{"formula": "ordered InP0.75Sb0.25", "sg": "R3m, no. 160", "xc": "PBEsol", "formation energy from the elements [eV per atom]": -0.13}
{"formula": "KRbTiF4Cl2", "sg": "Cm, no. 8", "xc": "PBEsol", "bulk modulus B0 [GPa]": 17}
{"formula": "Au2AgIn2Sn", "sg": "P-4m2", "case": "-2.25% biaxial strain in the (001) plane", "xc": "PET-OMAD-S (machine-learned potential)", "lowest Γ-point phonon frequency excluding acoustic modes (imaginary reported as negative) [1/cm]": 37.31}
{"formula": "scheelite-type calcium selenate", "xc": "r2SCAN", "elastic stiffness coefficient c44 [GPa]": 43.22, "maximum zone-centre vibrational frequency of the computational cell [1/cm]": 862.0, "Poisson's ratio (Hill)": 0.285, "longitudinal sound speed in the polycrystalline material [km/s]": 6.043, "transverse elastic wave velocity in the polycrystal [km/s]": 3.312, "elastic-constant Debye temperature TD [K]": 474.3}
{"formula": "Sr2PbSnO6", "sg": "P2_1/c, no. 14", "xc": "MACE-MPA-0 (machine-learned potential)", "Hill-averaged shear modulus GH [GPa]": 60.36, "Young's modulus E in the Hill approximation [GPa]": 155.9, "Poisson's ratio (Hill)": 0.291, "longitudinal sound speed in the polycrystalline material [km/s]": 5.479, "transverse elastic wave velocity in the polycrystal [km/s]": 2.975, "elastic-constant Debye temperature TD [K]": 404.9}
{"formula": "K2PdF3Br", "sg": "Amm2, no. 38", "xc": "vdW-DF-cx", "formation energy from the elements [eV per atom]": -2.01}
{"formula": "Li2MgI4", "sg": "Cmmm", "xc": "PBEsol", "formation energy from the elements [eV per atom]": -1.34}
{"formula": "MoVSe4", "sg": "P-6m2, no. 187", "xc": "rVV10", "remark": "without LO-TO splitting", "highest optical phonon frequency at Γ [1/cm]": 328}
{"formula": "tetragonal SiS2", "sg": "I-42d", "case": "-1.6% biaxial strain in the (100) plane", "xc": "HSE06", "calculated band gap Eg [eV]": 4.10}
{"formula": "NiLa3O", "sg": "Pm-3m, no. 221", "xc": "r2SCAN", "remark": "without LO-TO splitting", "highest optical phonon frequency at Γ [1/cm]": 386}
{"formula": "RuPd5", "sg": "P-62m, no. 189", "xc": "SevenNet-l3i5 (machine-learned potential)", "elastic stiffness coefficient c44 [GPa]": 44.81, "Poisson's ratio (Hill)": 0.378, "longitudinal sound speed in the polycrystalline material [km/s]": 4.816, "transverse elastic wave velocity in the polycrystal [km/s]": 2.136, "elastic-constant Debye temperature TD [K]": 289.9}
{"formula": "Rb2BaCd2O4", "sg": "C2/m", "xc": "PBEsol", "lowest Γ-point phonon frequency excluding acoustic modes (imaginary reported as negative) [1/cm]": 56.91, "⟨ε∞⟩": 3.887, "isotropically averaged refractive index n(λ → ∞)": 1.972}
{"formula": "CaAs2", "sg": "P21/m", "xc": "PBEsol", "formation energy from the elements [eV per atom]": -0.76}
{"formula": "InBPAs", "sg": "Pmm2, no. 25", "xc": "PBEsol+D3(BJ)", "density of states within about 0.2 eV of the Fermi energy [states/eV per atom]": 0.205}
{"formula": "InSnSb", "sg": "P3m1, no. 156", "xc": "HSEsol", "elastic stiffness coefficient c13 [GPa]": 32.97, "elastic stiffness coefficient c33 [GPa]": 64.50, "elastic stiffness coefficient c44 [GPa]": 33.79, "Poisson's ratio (Hill)": 0.247, "longitudinal sound speed in the polycrystalline material [km/s]": 3.377, "transverse elastic wave velocity in the polycrystal [km/s]": 1.957}
{"formula": "Hf2PdAl3", "sg": "R-3m, no. 166", "xc": "MACE-MPA-0 (machine-learned potential)", "remark": "without LO-TO splitting", "highest optical phonon frequency at Γ [1/cm]": 406}
{"formula": "Zn7Se3Te4", "sg": "R3m, no. 160", "xc": "PBEsol", "formation energy from the elements [eV per atom]": -0.49}
{"formula": "ordered TiSi0.25Ge0.75", "sg": "Cm, no. 8", "xc": "r2SCAN", "average distance d_avg from Si to the 9 nearest atoms [Å]": 2.624, "average distance d_avg from Ge to the 9 nearest atoms [Å]": 2.638}
{"formula": "RbKMgCl4", "sg": "I4mm", "xc": "r2SCAN", "hole effective mass mh* harmonically averaged over directions [m₀]": 2.356}
{"formula": "Rb2KCl3", "sg": "P-3m1, no. 164", "case": "on the lattice of Rb2KBr3", "xc": "HSE06", "calculated band gap Eg [eV]": 5.81}
{"formula": "Co2CuAl", "sg": "I4/mmm, no. 139", "xc": "r2SCAN", "net magnetic moment μ [μB/atom]": 0.73}
{"formula": "TaGeSi", "sg": "F222, no. 22", "xc": "r2SCAN", "λe-ph": 0.384, "electron mean free path λ (300 K) [nm]": 7.290}
{"formula": "K3F2Cl", "sg": "P-3m1, no. 164", "xc": "MS1", "hole effective mass mh* harmonically averaged over directions [m₀]": 2.321}
{"formula": "Ti2ZrVGe2", "sg": "P-4m2, no. 115", "xc": "TPSS", "calculated band gap Eg [eV]": 0.00}
{"formula": "Cu2CdPbS2Se2", "sg": "Fmm2, no. 42", "xc": "SCAN", "remark": "doubtful: it includes the strain energy of another functional's geometry", "formation energy from the elements [eV per atom]": -0.37}
{"formula": "Sr3In", "sg": "P4/mmm", "xc": "PET-OMAD-S (machine-learned potential)", "remark": "without LO-TO splitting", "highest optical phonon frequency at Γ [1/cm]": 102}
{"formula": "Ca2La2IrRu3Sn4", "sg": "Fmm2", "xc": "r2SCAN", "calculated band gap Eg [eV]": 0.00}
{"formula": "Ga7PSb6", "sg": "I-4m2", "xc": "PBEsol", "lowest Γ-point phonon frequency excluding acoustic modes (imaginary reported as negative) [1/cm]": 36.60}
{"formula": "Na3ScO3", "sg": "Pm-3m, no. 221", "xc": "PET-OMAD-S (machine-learned potential)", "lowest Γ-point phonon frequency excluding acoustic modes (imaginary reported as negative) [1/cm]": -128.8}
{"formula": "AgIn2AsS2", "sg": "I-4m2, no. 119", "case": "at 4 GPa", "xc": "r2SCAN", "lowest Γ-point phonon frequency excluding acoustic modes (imaginary reported as negative) [1/cm]": 25.39}
{"formula": "BaPbLu4O8", "sg": "Amm2, no. 38", "case": "+3% biaxial strain in the (001) plane, other dimensions held", "xc": "PBEsol", "remark": "without LO-TO splitting", "highest optical phonon frequency at Γ [1/cm]": 524}
{"formula": "HfTaRh6", "sg": "P4/mmm", "xc": "BLYP", "formation energy from the elements [eV per atom]": -0.68}